1. low-density amorphous InGaZnO₄ (5.53 g/cm³), O atom (bonded to 2 Ga and 1 Zn at 1.83 to 1.86 Å), quenched sample no. 8, free of defects: LAK on r²SCAN geometries (remark: such values missed their lab check; a learned potential made the glass) ¹⁷O C_Q 4.48 MHz
2. amorphous ternary oxide containing indium and zinc in a mole ratio of 1 to 1, O atom (bonded to 2 In and 2 Zn; 2.88 Å from the defect) at an O vacancy holding two H (charge +2; as one H on metal and a hydroxyl; the missing O was bonded to 2 In and 1 Zn; nearest metals Zn at 1.9 Å, In at 2.0 Å, In at 2.3 Å, In at 3.2 Å and In at 3.4 Å): LAK on r²SCAN geometries (remark: such values missed their lab check; a learned potential made the glass) ¹⁷O C_Q 2.12 MHz
3. amorphous In-Ga-Zn-O (In:Ga:Zn = 2:1:1), O atom (bonded to 2 In and 1 Ga; 3.51 Å from the defect) at an O vacancy (charge +2; the missing O was bonded to 4 In; nearest metals In at 2.1 Å, In at 2.5 Å, In at 2.6 Å, In at 2.7 Å and Zn at 3.6 Å): r²SCAN (remark: such values missed their lab check; a learned potential made the glass) ¹⁷O C_Q 3.69 MHz, asymmetry parameter η of the electric field gradient tensor 0.39
4. amorphous In-Ga-Zn-O (In:Ga:Zn = 4:1:1), O atom (neighbours In at 2.10 Å (which has 5 O), In at 2.12 Å (6 O), In at 2.26 Å (6 O), In at 2.28 Å (5 O); 3.62 Å from the defect) at interstitial H (charge -1; as H on metal; nearest metals Zn at 1.7 Å, In at 2.1 Å, Ga at 2.2 Å, In at 3.2 Å and In at 3.7 Å): r²SCAN (remark: such values missed their lab check; a learned potential made the glass; usually not the lowest form at this charge; includes a lasting rearrangement of the glass) ¹⁷O C_Q 2.92 MHz, asymmetry parameter η of the electric field gradient tensor 0.30
5. amorphous ternary oxide containing indium and gallium in a mole ratio of 3 to 1, O atom (bonded to 3 In and 1 Ga; 2.84 Å from the defect) at an O vacancy (charge 0; the missing O was bonded to 1 In and 2 Ga; nearest metals Ga at 1.6 Å, Ga at 1.9 Å, In at 2.0 Å, Ga at 3.2 Å and In at 3.2 Å): LAK on r²SCAN geometries (remark: such values missed their lab check; a learned potential made the glass) ¹⁷O C_Q -1.98 MHz
6. amorphous ternary oxide containing indium and gallium in a mole ratio of 2 to 1, O atom (bonded to 2 In and 2 Ga; 3.44 Å from the defect) at an O vacancy holding one H (charge -1; as H on metal; the missing O was bonded to 2 In and 1 Ga; nearest metals In at 1.4 Å, In at 1.9 Å, Ga at 2.2 Å, In at 3.4 Å and In at 3.4 Å): r²SCAN (remark: such values missed their lab check; a learned potential made the glass; metals trap two of the electrons, and in HSE06 such forms are almost never as stable as charge +1) ¹⁷O C_Q 1.59 MHz, asymmetry parameter η of the electric field gradient tensor 0.78
7. amorphous In-Ga-Zn oxide (In:Ga:Zn = 1:3:2), O atom (bonded to 2 Ga and 1 Zn; to 3 Ga without the defect; 1.81 Å from the defect) at an O vacancy holding two H (charge +2; as one H on metal and a hydroxyl; the missing O was bonded to 2 Ga and 1 Zn; nearest metals Ga at 1.7 Å, Zn at 1.9 Å, Ga at 2.5 Å, Ga at 3.1 Å and In at 3.5 Å): r²SCAN (remark: such values missed their lab check; a learned potential made the glass) ¹⁷O C_Q 5.14 MHz, asymmetry parameter η of the electric field gradient tensor 0.28